First-principles data

Formula	Space group	Case	Theory	Remark	Result
diamond (carbon)	-	substitutional Mo, neutral charge state, spin moment 2 μ_B, defect density 1×10²⁰ cm⁻³	PBEsol (partly with r2SCAN force constants) + T-matrix and Boltzmann transport	the same calculation in r2SCAN missed its lab check; leaves out scattering by the defect's spin or reorientation; from a small supercell, whose images affect the defect strongly	mean phonon-defect scattering rate from the mass change alone (4 THz) 3.6 ns⁻¹; mean phonon-defect scattering rate from the mass change alone (6 THz) 45 ns⁻¹; mean phonon-defect scattering rate from the mass change alone (8 THz) 660 ns⁻¹; mean phonon-defect scattering rate from the mass change alone (12 THz) 130 ns⁻¹; mean phonon-defect scattering rate from the mass change alone (16 THz) 63 ns⁻¹; mean phonon-defect scattering rate from the mass change alone (24 THz) 79 ns⁻¹
4H-silicon carbide	-	substitutional Be impurity at the C site, 4H, C k site, +4 charge state, off-center Be, resembling a vacancy–interstitial pair, free-carrier scattering neglected, defect concentration 1×10²⁰ cm⁻³	PBEsol (partly with r2SCAN force constants) + T-matrix and Boltzmann transport	the same calculation in r2SCAN missed its lab check on dopants that give free carriers; from a small supercell, whose images affect the defect strongly	mean phonon-defect scattering rate from the mass change alone (2 THz) 0.00091 ns⁻¹; mean phonon-defect scattering rate from the mass change alone (3 THz) 0.0046 ns⁻¹; mean phonon-defect scattering rate from the mass change alone (4 THz) 0.015 ns⁻¹; mean phonon-defect scattering rate from the mass change alone (6 THz) 0.084 ns⁻¹; mean phonon-defect scattering rate from the mass change alone (8 THz) 0.35 ns⁻¹; mean phonon-defect scattering rate from the mass change alone (12 THz) 0.45 ns⁻¹
beta-gallium oxide	C2/m, No. 12	substitutional H impurity at the O site, 3-coordinated O site shared by two Ga tetrahedra, net charge +1, phonon–carrier scattering omitted, N_defect = 1×10^20 cm^-3	PBEsol (partly with r2SCAN force constants) + T-matrix and Boltzmann transport	the same calculation in r2SCAN missed its lab check on dopants that give free carriers; the longest shear waves are probably too slow	mean phonon-defect scattering rate from the mass change alone (1 THz) 0.0038 ns⁻¹
indium gallium zinc oxide (ZnInGaO4)	R3m, No. 160	substitutional Sc impurity at the In site, ordered cell, neutral defect density 1e20 cm⁻³	PBEsol (partly with r2SCAN force constants) + T-matrix and Boltzmann transport	the same calculation in r2SCAN missed its lab check; the real, disordered material conducts heat much less well	mean phonon-defect scattering rate from the mass change alone (0.5 THz) 0.0060 ns⁻¹; mean phonon-defect scattering rate from the mass change alone (1 THz) 0.090 ns⁻¹; mean phonon-defect scattering rate from the mass change alone (1.5 THz) 0.48 ns⁻¹; mean phonon-defect scattering rate from the mass change alone (2 THz) 1.0 ns⁻¹; mean phonon-defect scattering rate from the mass change alone (3 THz) 10 ns⁻¹; mean phonon-defect scattering rate from the mass change alone (4 THz) 20 ns⁻¹
rock-salt magnesium oxide	-	substitutional B impurity at the Mg site, uncharged, unpaired electrons: 1, B shifted off its ideal site, 1E20 defects per cm³	PBEsol (partly with r2SCAN force constants) + T-matrix and Boltzmann transport	the same calculation in r2SCAN missed its lab check; leaves out scattering by the defect's spin or reorientation	mean phonon-defect scattering rate from the mass change alone (2 THz) 0.029 ns⁻¹; mean phonon-defect scattering rate from the mass change alone (3 THz) 0.15 ns⁻¹; mean phonon-defect scattering rate from the mass change alone (4 THz) 0.47 ns⁻¹; mean phonon-defect scattering rate from the mass change alone (6 THz) 2.4 ns⁻¹; mean phonon-defect scattering rate from the mass change alone (8 THz) 11 ns⁻¹; mean phonon-defect scattering rate from the mass change alone (12 THz) 14 ns⁻¹
boron nitride (BN)	F-43m, No. 216	substitutional Na impurity at the B site, 1E20 defects/cc, defect charge -2, free-carrier scattering off	HSE06 (partly with r2SCAN force constants) + T-matrix and Boltzmann transport	the same calculation in r2SCAN missed its lab check on dopants that give free carriers	mean phonon-defect scattering rate from the mass change alone (3 THz) 0.021 ns⁻¹; mean phonon-defect scattering rate from the mass change alone (4 THz) 0.070 ns⁻¹; mean phonon-defect scattering rate from the mass change alone (6 THz) 0.42 ns⁻¹; mean phonon-defect scattering rate from the mass change alone (8 THz) 1.7 ns⁻¹; mean phonon-defect scattering rate from the mass change alone (12 THz) 21 ns⁻¹; mean phonon-defect scattering rate from the mass change alone (16 THz) 61 ns⁻¹
zinc-blende AlP	F-43m	C on Al's site, charge +1, no free-carrier scattering, 1e20 defects/cm³	PBEsol (partly with r2SCAN force constants) + T-matrix and Boltzmann transport	the same calculation in r2SCAN missed its lab check on dopants that give free carriers	mean phonon-defect scattering rate from the mass change alone (1 THz) 0.013 ns⁻¹; mean phonon-defect scattering rate from the mass change alone (1.5 THz) 0.069 ns⁻¹; mean phonon-defect scattering rate from the mass change alone (2 THz) 0.25 ns⁻¹; mean phonon-defect scattering rate from the mass change alone (3 THz) 2.2 ns⁻¹; mean phonon-defect scattering rate from the mass change alone (4 THz) 12 ns⁻¹; mean phonon-defect scattering rate from the mass change alone (6 THz) 39 ns⁻¹
alpha-alumina	R-3c, No. 167	substitutional Cu impurity at the Al site, neutral charge state, spin moment 2 μ_B, defect density 1×10²⁰ cm⁻³	r2SCAN + T-matrix and Boltzmann transport	this method missed its lab check; leaves out scattering by the defect's spin or reorientation	mean phonon-defect scattering rate from the mass change alone (2 THz) 0.15 ns⁻¹; mean phonon-defect scattering rate from the mass change alone (3 THz) 0.94 ns⁻¹; mean phonon-defect scattering rate from the mass change alone (4 THz) 4.4 ns⁻¹; mean phonon-defect scattering rate from the mass change alone (6 THz) 80 ns⁻¹; mean phonon-defect scattering rate from the mass change alone (8 THz) 84 ns⁻¹; mean phonon-defect scattering rate from the mass change alone (12 THz) 37 ns⁻¹
beta-Si3N4	P63/m	Fe on Si's site, charge -2, 4 unpaired electrons, no free-carrier scattering, 1e20 defects/cm³	r2SCAN + T-matrix and Boltzmann transport	this method missed its lab check on dopants that give free carriers; leaves out scattering by the defect's spin or reorientation; this method makes the pure crystal's conductivity far too high	mean phonon-defect scattering rate from the mass change alone (2 THz) 0.14 ns⁻¹; mean phonon-defect scattering rate from the mass change alone (3 THz) 1.0 ns⁻¹; mean phonon-defect scattering rate from the mass change alone (4 THz) 2.9 ns⁻¹; mean phonon-defect scattering rate from the mass change alone (6 THz) 29 ns⁻¹; mean phonon-defect scattering rate from the mass change alone (8 THz) 46 ns⁻¹; mean phonon-defect scattering rate from the mass change alone (12 THz) 34 ns⁻¹
wurtzite zinc oxide	-	substitutional P impurity at the O site, neutral charge state, 1 unpaired electron, defect concentration 1 × 10²⁰ cm⁻³	r2SCAN + T-matrix and Boltzmann transport	this method missed its lab check; leaves out scattering by the defect's spin or reorientation; the change in the bonds probably reaches beyond the atoms calculated; the longest shear waves are probably too slow	mean phonon-defect scattering rate from the mass change alone (0.5 THz) 0.00063 ns⁻¹; mean phonon-defect scattering rate from the mass change alone (1 THz) 0.0092 ns⁻¹
silicon-I	-	substitutional Ti, neutral charge state, defect density 1×10²⁰ cm⁻³	r2SCAN + T-matrix and Boltzmann transport	this method missed its lab check	mean phonon-defect scattering rate from the mass change alone (1 THz) 0.014 ns⁻¹; mean phonon-defect scattering rate from the mass change alone (1.5 THz) 0.077 ns⁻¹; mean phonon-defect scattering rate from the mass change alone (2 THz) 0.29 ns⁻¹; mean phonon-defect scattering rate from the mass change alone (3 THz) 3.2 ns⁻¹; mean phonon-defect scattering rate from the mass change alone (4 THz) 21 ns⁻¹; mean phonon-defect scattering rate from the mass change alone (6 THz) 15 ns⁻¹
bixbyite indium oxide	-	substitutional Pd impurity at the In site, indium site of S6 point symmetry, charge q = +1, scattering from mobile carriers omitted, [defect] = 1 × 10²⁶ m⁻³	HSE06 (partly with r2SCAN force constants) + T-matrix and Boltzmann transport	the same calculation in r2SCAN missed its lab check on dopants that give free carriers	mean phonon-defect scattering rate from the mass change alone (0.5 THz) 7.9e-05 ns⁻¹; mean phonon-defect scattering rate from the mass change alone (1 THz) 0.0013 ns⁻¹; mean phonon-defect scattering rate from the mass change alone (1.5 THz) 0.0070 ns⁻¹; mean phonon-defect scattering rate from the mass change alone (2 THz) 0.027 ns⁻¹; mean phonon-defect scattering rate from the mass change alone (3 THz) 0.43 ns⁻¹; mean phonon-defect scattering rate from the mass change alone (4 THz) 0.58 ns⁻¹
zinc-blende GaP	F-43m	Zr on Ga's site, charge +1, no free-carrier scattering, 1e20 defects/cm³	HSE06 (partly with r2SCAN force constants) + T-matrix and Boltzmann transport	the same calculation in r2SCAN missed its lab check on dopants that give free carriers; from a small supercell, whose images affect the defect strongly	mean phonon-defect scattering rate from the mass change alone (0.5 THz) 0.00085 ns⁻¹; mean phonon-defect scattering rate from the mass change alone (1 THz) 0.016 ns⁻¹; mean phonon-defect scattering rate from the mass change alone (1.5 THz) 0.11 ns⁻¹; mean phonon-defect scattering rate from the mass change alone (2 THz) 0.61 ns⁻¹; mean phonon-defect scattering rate from the mass change alone (3 THz) 9.5 ns⁻¹
cubic BAs	F-43m	Mo on B's site, charge +1, 2 unpaired electrons, no free-carrier scattering, 1e20 defects/cm³	HSE06 (partly with r2SCAN force constants) + T-matrix and Boltzmann transport	the same calculation in r2SCAN missed its lab check on dopants that give free carriers; leaves out scattering by the defect's spin or reorientation; from a small supercell, whose images affect the defect strongly	mean phonon-defect scattering rate from the mass change alone (1.5 THz) 0.33 ns⁻¹; mean phonon-defect scattering rate from the mass change alone (2 THz) 1.3 ns⁻¹; mean phonon-defect scattering rate from the mass change alone (3 THz) 14 ns⁻¹; mean phonon-defect scattering rate from the mass change alone (4 THz) 93 ns⁻¹; mean phonon-defect scattering rate from the mass change alone (6 THz) 32 ns⁻¹; mean phonon-defect scattering rate from the mass change alone (8 THz) 30 ns⁻¹
rutile tin dioxide	-	substitutional N impurity at the O site, neutral charge state, 1 unpaired electron, defect concentration 1 × 10²⁰ cm⁻³	HSE06 (partly with r2SCAN force constants) + T-matrix and Boltzmann transport	the same calculation in r2SCAN missed its lab check; leaves out scattering by the defect's spin or reorientation	mean phonon-defect scattering rate from the mass change alone (1.5 THz) 0.00019 ns⁻¹; mean phonon-defect scattering rate from the mass change alone (2 THz) 0.00056 ns⁻¹; mean phonon-defect scattering rate from the mass change alone (3 THz) 0.0023 ns⁻¹; mean phonon-defect scattering rate from the mass change alone (4 THz) 0.0088 ns⁻¹; mean phonon-defect scattering rate from the mass change alone (6 THz) 0.18 ns⁻¹; mean phonon-defect scattering rate from the mass change alone (8 THz) 4.0 ns⁻¹
zinc-blende GaAs	F-43m	Al on Ga's site, neutral, 1e20 defects/cm³	PBEsol (partly with r2SCAN force constants) + T-matrix and Boltzmann transport	the same calculation in r2SCAN missed its lab check	mean phonon-defect scattering rate from the mass change alone (0.5 THz) 0.0050 ns⁻¹; mean phonon-defect scattering rate from the mass change alone (1 THz) 0.094 ns⁻¹; mean phonon-defect scattering rate from the mass change alone (1.5 THz) 0.72 ns⁻¹; mean phonon-defect scattering rate from the mass change alone (2 THz) 4.5 ns⁻¹; mean phonon-defect scattering rate from the mass change alone (3 THz) 25 ns⁻¹; mean phonon-defect scattering rate from the mass change alone (4 THz) 4.0 ns⁻¹
zinc-blende indium phosphide	-	substitutional I impurity at the P site, 1E20 defects/cc, defect charge +2, free-carrier scattering off	r2SCAN + T-matrix and Boltzmann transport	this method missed its lab check on dopants that give free carriers	mean phonon-defect scattering rate from the mass change alone (0.5 THz) 0.038 ns⁻¹; mean phonon-defect scattering rate from the mass change alone (1 THz) 1.0 ns⁻¹; mean phonon-defect scattering rate from the mass change alone (1.5 THz) 17 ns⁻¹; mean phonon-defect scattering rate from the mass change alone (2 THz) 18 ns⁻¹; mean phonon-defect scattering rate from the mass change alone (3 THz) 8.0 ns⁻¹
baddeleyite (zirconia)	-	substitutional Al impurity at the Zr site, 1E20 defects/cc, defect charge -1, free-carrier scattering off	HSE06 (partly with r2SCAN force constants) + T-matrix and Boltzmann transport	the same calculation in r2SCAN missed its lab check on dopants that give free carriers; the host's anharmonic force constants fit less well than usual	mean phonon-defect scattering rate from the mass change alone (1.5 THz) 0.22 ns⁻¹; mean phonon-defect scattering rate from the mass change alone (2 THz) 0.67 ns⁻¹; mean phonon-defect scattering rate from the mass change alone (3 THz) 3.7 ns⁻¹; mean phonon-defect scattering rate from the mass change alone (4 THz) 12 ns⁻¹; mean phonon-defect scattering rate from the mass change alone (6 THz) 53 ns⁻¹; mean phonon-defect scattering rate from the mass change alone (8 THz) 55 ns⁻¹
monoclinic hafnium oxide	-	substitutional Mo impurity at the Hf site, 1E20 defects/cc, defect charge +2, free-carrier scattering off	PBEsol (partly with r2SCAN force constants) + T-matrix and Boltzmann transport	the same calculation in r2SCAN missed its lab check on dopants that give free carriers; the host's anharmonic force constants fit less well than usual	mean phonon-defect scattering rate from the mass change alone (1.5 THz) 0.26 ns⁻¹; mean phonon-defect scattering rate from the mass change alone (2 THz) 0.87 ns⁻¹; mean phonon-defect scattering rate from the mass change alone (3 THz) 5.7 ns⁻¹; mean phonon-defect scattering rate from the mass change alone (4 THz) 24 ns⁻¹; mean phonon-defect scattering rate from the mass change alone (6 THz) 38 ns⁻¹; mean phonon-defect scattering rate from the mass change alone (8 THz) 45 ns⁻¹